Task: estimate the r²SCAN+rVV10 result for Ba$_{2}$ThS$_{6}$ (P4$_{2}$/nmc, No. 137).
Answer: bulk elastic modulus 52 GPa

Q: What does r2SCAN meta-GGA give for MoMn$_{2}$B$_{4}$ (Immm, No. 71)?
A: The bulk elastic modulus is 260 GPa.

Q: What does r²SCAN+rVV10 give for ordered Mg$_{0.75}$Cd$_{0.25}$Se (P$\bar{4}$3m, No. 215)?
A: The bulk elastic modulus is 51 GPa.

Task: estimate the DFT-LDA result for pyrochlore La2Hf2O7 (Fd-3m).
Answer: bulk elastic modulus 186 GPa

Task: estimate the r2SCAN meta-GGA result for Y$_{2}$AlS (Cmcm, No. 63).
Answer: bulk elastic modulus 74 GPa

Q: What does r2SCAN meta-GGA give for La$_{2}$RuRh$_{4}$B$_{4}$ (Fmmm, No. 69)?
A: The bulk elastic modulus is 191 GPa.

Task: estimate the r2SCAN meta-GGA result for CaLaMnNbO$_{6}$ (P2$_{1}$, No. 4).
Answer: bulk elastic modulus 148 GPa

Q: What does r2SCAN meta-GGA give for KBaGa (Cmcm)?
A: The bulk elastic modulus is 8 GPa.